Computed values

At the HSE06@PBE level, monoclinic Hg<sub>6</sub>Si<sub>2</sub>O<sub>7</sub> (C2/m, no. 12) (-1.6% uniaxial strain along [100]) shows a calculated band gap of 2.2 eV.
At the DFT (PBEsol) level, MgZnSc4Se8 (F-43m) (-3% biaxial strain in the (001) plane, other dimensions held) shows an energy relative to the unstrained cell of 20.26 meV/atom and a mean in-plane stress, positive in tension of -4.700 GPa.
At the DFT-LDA level, trigonal GaSbBr (P-3m1, no. 164) shows a density of states within about 0.2 eV of the Fermi level of 0.405 states/eV per atom.
At the r2SCAN meta-GGA level, orthorhombic Ni<sub>6</sub>Al<sub>2</sub>BiSb (Pmm2, no. 25) (on the lattice of Ni6In2BiSb) shows a mean distance to the nearest neighbour of 2.468 Å and a mean distance from the Al site to its 8 nearest neighbours of 2.690 Å.